Simulation summary

Formula, Symmetry, Theory, Result
TiMg₂SiO₆, Cm, GGA-PBE, average distance from Si to the nearest atom 1.660 Å; average distance from Ti to the nearest atom 1.747 Å
SiGeAs₂O, P2₁, GGA-PBEsol, average distance from Si to the nearest atom 1.655 Å; average distance from Ge to the nearest atom 1.847 Å